Simulation summary

compound  space group  method  result
BaLa4Cu4FeO13  P4/m  r2SCAN+rVV10  maximum local moment m_max 3.65 μB; μ0M 0.00 T; Fermi-level spin polarization magnitude 0.00 %; FM stabilisation energy against the most favourable competing order -101 meV per magnetic atom
Ni7O8  Fm-3m  DFT (r2SCAN)  maximum local moment m_max 1.57 μB; μ0M 0.00 T; FM stabilisation energy against the most favourable competing order -168 meV per magnetic atom
Mn2FeGe3  Cmmm  DFT (r2SCAN)  maximum local moment m_max 2.44 μB; μ0M 0.81 T; Fermi-level spin polarization magnitude 6 %; FM stabilisation energy against the most favourable competing order 8 meV per magnetic atom
FeN  F-43m  r2SCAN+rVV10  maximum local moment m_max 3.15 μB; μ0M 0.00 T; FM stabilisation energy against the most favourable competing order -225 meV per magnetic atom